r2SCAN+rVV10 predicts that the band of the Hf-Cl stretch of Cl bonded to Hf (one mode per cell) at the reacting site after the step Hf-O-H* + HfCl4 → Hf-O-HfCl3* + HCl (earlier: HfCl4 binds at O-H and loses Cl as HCl, then H2O replaces the grafted group's Cl with OH, releasing HCl (three times)) on hydroxylated α-cristobalite SiO2(101) (single silanols, 4.9 OH/nm²) (1.6 nm² supercell) (remark: such values missed their lab check in r2SCAN+rVV10; the product may have lower forms; less sure, as it couples to atoms that were held) has a harmonic vibrational wavenumber ν̃ of 328 cm^-1 and a harmonic frequency with H replaced by D of 325 cm^-1.

RPBE ΔSCF on r2SCAN+rVV10 geometries predicts that a surface Ru atom (bonded to 9 Ru, and to Cl of the adsorbate; 1.2 Å below the adsorbate-free surface's top heavy atom) beside intact adsorbed MoOCl4 on Ru(0001), with a quarter layer of O in hcp hollows (2×2) (coverage 0.99 per nm²) (remark: its lab check passed, but had no case like this; at best metastable, as a reacted form is lower) has a Ru 3d5/2 core-level binding energy (CLBE, Fermi-level reference, aligned to one measured peak) of 279.68 eV and a Ru 3d5/2 CLS relative to the substrate component of -0.32 eV.